| Compound | Symmetry | Theory | Remark | Result |
|---|---|---|---|---|
| Ta$_3$W$_2$CN$_4$ | P3m1, no. 156 | PET-OMat-S (machine-learned potential) | - | elastic constant C44 172.2 GPa; Poisson's ratio (Hill average) 0.254; longitudinal speed of sound in a polycrystal 6.392 km/s; transverse speed of sound in a polycrystal 3.670 km/s; elastic Debye temperature 549.0 K |
| Ga$_3$Al$_5$P$_7$As | R3m, no. 160 | MACE-MPA-0 (machine-learned potential) | - | elastic constant C44 36.80 GPa; Poisson's ratio (Hill average) 0.296; Vickers hardness (empirical estimate) 6.317 GPa; longitudinal speed of sound in a polycrystal 6.798 km/s; transverse speed of sound in a polycrystal 3.658 km/s; elastic Debye temperature 440.0 K |
| CoSnF$_6$ | R$\bar{3}$, no. 148 | DFT (r2SCAN) | - | elastic constant C44 46.24 GPa; largest spin moment on one atom 2.776 μB; Poisson's ratio (Hill average) 0.144; longitudinal speed of sound in a polycrystal 3.775 km/s; transverse speed of sound in a polycrystal 2.434 km/s; elastic Debye temperature 336.8 K |
| KSrP | P4/nmm, no. 129 | PET-OMAD-S+D3(BJ) (machine-learned potential) | - | elastic constant C44 3.09 GPa; Poisson's ratio (Hill average) 0.346; longitudinal speed of sound in a polycrystal 3.440 km/s; transverse speed of sound in a polycrystal 1.670 km/s; elastic Debye temperature 174.7 K |
| 3R-ScAgO$_2$ | - | SevenNet-l3i5 (machine-learned potential) | - | elastic constant C44 9.92 GPa; Poisson's ratio (Hill average) 0.379 |
| LaCrN$_2$ | P3$_1$21, no. 152 | MACE-MPA-0 (machine-learned potential) | - | elastic constant C44 64.65 GPa; Poisson's ratio (Hill average) 0.333; longitudinal speed of sound in a polycrystal 5.784 km/s; transverse speed of sound in a polycrystal 2.891 km/s; elastic Debye temperature 397.0 K |
| Mn$_2$Ir$_4$TlAl | P4/mmm, no. 123 | PET-OMat-S (machine-learned potential) | not the ground state | elastic constant C44 82.82 GPa; Poisson's ratio (Hill average) 0.325; longitudinal speed of sound in a polycrystal 4.297 km/s; transverse speed of sound in a polycrystal 2.190 km/s; elastic Debye temperature 296.8 K |
| TiPdNiGa | F-43m | DFT (r2SCAN) | - | elastic constant C44 69.07 GPa; Poisson's ratio (Hill average) 0.416 |